Simulation summary

trirutile cobalt(II) tantalate; SCAN; highest spin moment of any atom 2.677 Bohr magnetons
FeSeO4 (ferrous selenate) [Cmcm, No. 63]; PBE+U; highest spin moment of any atom 3.760 Bohr magnetons
Eu4Rh7As6 [Im-3m, No. 229]; PBE+U; highest spin moment of any atom 6.670 Bohr magnetons
Pb2TiRuO6 [P4/mmm]; LDA (remark: doubtful); highest spin moment of any atom 0.000 Bohr magnetons
Fe7Zn5C3 [Pmma, No. 51]; PBE; highest spin moment of any atom 1.770 Bohr magnetons
super-tetragonal BFO, at p = 1 GPa; LDA; highest spin moment of any atom 3.555 Bohr magnetons [observed: BiFeO3 (perovskite, R3c) at ambient pressure: ordered moment = 3.7 μB (for Fe, neutron diffraction)]
Cr2O3 [R-3c]; LDA; highest spin moment of any atom 2.282 Bohr magnetons [observed: ordered moment = 2.76 μB (for Cr, extrapolated to 0 K)]
Bi2ScFeO6 [R3, No. 146], biaxial ε_∥ = +3%, (11-20) plane; PBEsol; highest spin moment of any atom 3.937 Bohr magnetons; E_strain 10.02 meV atom⁻¹; mean in-plane stress (negative in compression) 4.159 GPa
FeZnO2 [C2/m, No. 12], at the lattice parameters of FeNiO2; LDA; highest spin moment of any atom 3.319 Bohr magnetons
Mn2TiSnO6 [R3, No. 146]; r2SCAN; highest spin moment of any atom 4.474 Bohr magnetons
wolframite-type MnMoO4 [P2/c]; r2SCAN; highest spin moment of any atom 4.460 Bohr magnetons
SrMnO3 (strontium manganese trioxide) [Pm-3m, No. 221]; HSE03 (remark: not the ground state); highest spin moment of any atom 2.761 Bohr magnetons [observed: ordered moment = 2.6 μB (cubic, for Mn, 77 K)]